Computed values

- H/Si(100)-(2×1) at 1 ML coverage (one H on each dimerized Si), band of the symmetric B-Cl stretch of Cl bonded to B (mixed with the motion of the slab's own bonds; Si-B stretch of B bonded to two Cl and Si; one mode per cell) at the reacting site after the step Si-H* + BCl3 → Si-BCl2* + HCl, simulation cell of 1.2 nm²: rev-vdW-DF2 (remark: the product may have lower forms; less sure, as it couples to atoms that were held) harmonic frequency ω 431 cm^-1
- alpha-cristobalite SiO2 (101) surface carrying 4.9 × 10¹⁴ single silanols/cm², band of the Si-O stretch of OH bonded to Hf and Si (mixed with the motion of the slab's own bonds; one mode per cell) at the reacting site before the step O-HfCl3* + NH3 → O-HfCl2(NH2)* + HCl (earlier: HfCl4 binds at O-H and loses Cl as HCl), simulation cell of 1.6 nm²: DFT-PBEsol (remark: such values missed their lab check in r2SCAN+rVV10; less sure, as it couples to atoms that were held) harmonic frequency ω 809 cm^-1